Q: What does derived from the RPA on formation and cohesion (on r2SCAN's orbitals) give for Sr2CaMoO6 (P21/c)?
A: The RPA formation energy per O atom is -4.79 eV.

Q: What does derived from the RPA on formation and cohesion (on r2SCAN's orbitals) give for tetragonal BaWO4?
A: The RPA formation energy per O atom is -4.21 eV.

Task: estimate the derived from the RPA on formation and cohesion (on r2SCAN's orbitals) result for monoclinic Sr4LaO(BO3)3 (Cm, no. 8).
Answer: RPA formation energy per O atom -5.74 eV

Q: What does derived from the RPA on formation and cohesion (on r2SCAN's orbitals) give for YVO4 (I41/amd)?
A: The RPA formation energy per O atom is -4.76 eV.

Task: estimate the derived from the RPA on formation and cohesion (on r2SCAN's orbitals) result for delafossite CuScO2 (R-3m, no. 166).
Answer: RPA formation energy per O atom -5.27 eV

Q: What does derived from the RPA on formation and cohesion (on r2SCAN's orbitals) give for orthorhombic Sr2La2O5 (Cmcm, no. 63)?
A: The RPA formation energy per O atom is -5.91 eV.

Task: estimate the derived from the RPA on formation and cohesion (on r2SCAN's orbitals) result for Mg4Nb2O9 (P-3c1).
Answer: RPA formation energy per O atom -4.97 eV